Computed values

GGA-PBE predicts that EuP2N4 in Ama2 has a bulk modulus B$_0$ of 136 GPa.
QSGW predicts that sodium lanthanum sulfide (NaLaS$_2$) in P6$_3$mc, no. 186 has a lowest direct quasiparticle bandgap at the QSGW level of 4.95 eV.
r2SCAN meta-GGA predicts that rock-salt magnesium selenide has a ΔE$_f$ of -1.46 eV atom⁻¹. When MgSe (Fm-3m) is measured, the formation enthalpy is -272.3 kJ/mol, or -1.411 eV/atom (rocksalt, 298 K).
GGA-PBE predicts that K4Fe3F12 in R-3m has a ΔE$_f$ of -2.47 eV atom⁻¹.
r2SCAN meta-GGA gives LiNbCl3 in R3c a ΔE$_f$ of -1.50 eV atom⁻¹.
r2SCAN+U gives Li$_2$ZnMnF$_6$ in R$\bar{3}$, no. 148 a Li-induced volumetric strain with respect to the empty framework of 19.2 %, an average potential vs. Li metal for complete Li removal of 4.27 V, a mean binding energy of lithium in the compound of 4.27 eV atom⁻¹, an energy above competing phases after complete Li removal of -90 meV per atom and an E$_{hull}$ after complete Li extraction of -90 meV per atom.
r2SCAN+rVV10 gives MoOCl4 in I4 a total magnetic moment per atom of 0.00 μB/atom.
r2SCAN meta-GGA predicts that PbPdF6 in R-3m has a density ρ of 6.63 g/cm³ and a cohesive energy of the solid of 3.46 eV atom⁻¹.
r2SCAN+rVV10 predicts that RbNaTi2O5 in Cm has a ΔE$_f$ of -2.89 eV atom⁻¹.
r2SCAN meta-GGA predicts that ZrFe$_4$Zn$_4$Al$_4$ in I4/mmm, no. 139 has a total magnetic moment per atom of 0.67 μB/atom.
r2SCAN meta-GGA predicts that Rb2NbHO3 in I4mm has a volume per atom of 16.7 A^3/atom.
r2SCAN+rVV10 gives barium iodide (BaI$_2$) in P$\bar{6}$2m, no. 189 a frequency of the lowest Γ-point optical mode of 37 cm⁻¹ and a highest Γ-point phonon frequency without LO–TO splitting of 112 cm⁻¹.